{"formula": "In2Al3As2Sb3", "sg": "R3m", "case": "-4.5% (0001) biaxial strain", "xc": "GW (G0W0@r²SCAN)", "calculated minimum direct band gap [eV]": 1.217}
{"formula": "alpha-Ga2O3", "xc": "r2SCAN meta-GGA", "total energy with respect to the C2/m structure [meV per atom]": 17.78}
{"formula": "TiNb2CN2", "sg": "Cm", "xc": "TM", "atomic volume [Å^3/atom]": 10.7}
{"formula": "In5N4P", "sg": "R3m", "xc": "r²SCAN+D4", "atomic volume [Å^3/atom]": 17.2}
{"formula": "Pb4SeTe3", "sg": "P4/mmm", "case": "+3% (110) biaxial strain", "xc": "MACE-MPA-0 (machine-learned potential)", "atomic volume [Å^3/atom]": 35.9}
{"formula": "Hf2ZnGa", "sg": "P4/mmm", "xc": "DFT-LDA", "calculated band-gap energy [eV]": 0.00}
{"formula": "Sc2NbVO7", "sg": "Cm", "xc": "HLE17", "magnetic moment per atom [μB per atom]": 0.18}
{"formula": "SbH", "sg": "P21/m", "xc": "HSE06+D3(BJ)", "atomic volume [Å^3/atom]": 18.5}
{"formula": "vacancy-ordered double perovskite Rb2SnCl6", "case": "uniaxial [001] strain of +2%", "xc": "DFT (PBEsol)", "E(ε) − E(0) [meV per atom]": 0.478, "stress along the uniaxial loading direction (positive for tension) [GPa]": 0.273}
{"formula": "ZrTi2CuIn2", "sg": "I4/mmm", "xc": "HISS", "calculated band-gap energy [eV]": 0.00}
{"formula": "HfS3", "sg": "P2_1/m", "xc": "TASK", "calculated band-gap energy [eV]": 1.89, "lab value": "optical gap = 2.8 eV (ZrSe3 type, optical absorption)"}
{"formula": "GaAl3N2As2", "sg": "P3m1", "xc": "DFT-LDA", "enthalpy of formation [eV atom⁻¹]": -0.50}
{"formula": "Ba2IrNiO6", "sg": "Fm-3m", "xc": "DFT (PBEsol)", "spin polarization near the Fermi level [%]": 54.45, "maximum spin magnetic moment on a single atom [μ_B]": 1.677}
{"formula": "MgNi5", "sg": "Cmmm", "xc": "MACE-MPA-0 (machine-learned potential)", "enthalpy of formation [eV atom⁻¹]": -0.04}
{"formula": "GaB2N2P", "sg": "I-4m2", "xc": "PET-OMat-S (machine-learned potential)", "minimum optical phonon frequency ω_min at the Γ point (imaginary modes negative) [cm-1]": 216.9, "average lattice thermal conductivity at 300 K [W/m·K]": 30.27, "lattice thermal conductivity κ⊥ (normal to c) at 300 K [W/m·K]": 34.59, "directionally averaged lattice thermal conductivity at 300 K without isotope scattering [W/m·K]": 31.52}
{"formula": "Sr3PbTe4", "sg": "P4/mmm", "xc": "TPSS", "calculated minimum direct band gap [eV]": 1.498}